DFT results

bare TiN(100), TiCl4 adsorbed on a full inhibitor layer of acetylacetone (enol) (bound by Hacac → C5H7O2* + ½ H2; 3.4 per nm²), less one molecule per cell,, 1.78 nm² cell | r2SCAN+rVV10 (remark: it binds more strongly between the inhibitors; the adsorbed precursor is ionized, so this holds only at about one per cell) | closest approach of the molecule's Cl to any inhibitor H atom 2.84 Å | Δz of the precursor's Ti from the undisturbed layer's top heavy atom, positive above it 3.3 Å | Bader charge of the adsorbate -0.58 e
clean (110) surface of tungsten, trichloro(cyclopentadienyl)hafnium adsorbed on a full inhibitor layer of acetylacetone (enol) (bound by Hacac → C5H7O2* + ½ H2; 2.7 per nm²), A = 1.48 nm² per cell | r2SCAN+rVV10 | closest approach of the molecule's Cl to any inhibitor H atom 2.83 Å | Δz of the precursor's Hf from the undisturbed layer's top heavy atom, positive above it 3.5 Å | Bader charge of the adsorbate 0.00 e